DFT results

Ag4AuSn (C2), uniaxial strain ε = -2.4% along [001] by DFT-PBEsol (remark: without LO-TO splitting) => highest phonon wavenumber at q = 0 (without LO–TO splitting) 171 cm^-1
AgAlS2 (P3m1), +3% biaxial strain in the (0001) plane, other dimensions held by DFT-PBEsol (remark: without LO-TO splitting) => highest phonon wavenumber at q = 0 (without LO–TO splitting) 412 cm^-1
strontium hexafluorotitanate (Fm-3m) by SevenNet-0 (machine-learned potential) (remark: without LO-TO splitting) => highest phonon wavenumber at q = 0 (without LO–TO splitting) 621 cm^-1
SrCuRuGe2 (I-4m2) by DFT-HSE06 (remark: without LO-TO splitting) => highest phonon wavenumber at q = 0 (without LO–TO splitting) 241 cm^-1
Ba2OsBiO6 (R-3), -1.5% uniaxial strain along [1-100] by DFT-r2SCAN (remark: not the ground state; doubtful: the cells may differ in a second way, such as a distortion that only some of them made, so their differences needn't come from the stated change; without LO-TO splitting) => highest phonon wavenumber at q = 0 (without LO–TO splitting) 734 cm^-1
BaSr2CaSe4 (P2/m), uniaxial strain ε = -2% along [100] by PET-OMAD-S+D3(BJ) (machine-learned potential) (remark: without LO-TO splitting) => highest phonon wavenumber at q = 0 (without LO–TO splitting) 193 cm^-1
LaRhAs (I41md), -0.75% isotropic strain within the (001) plane by PET-OMat-S (machine-learned potential) (remark: without LO-TO splitting) => highest phonon wavenumber at q = 0 (without LO–TO splitting) 229 cm^-1
Y2Au2Ga (Cmmm) by DFT-PBEsol (remark: without LO-TO splitting) => highest phonon wavenumber at q = 0 (without LO–TO splitting) 180 cm^-1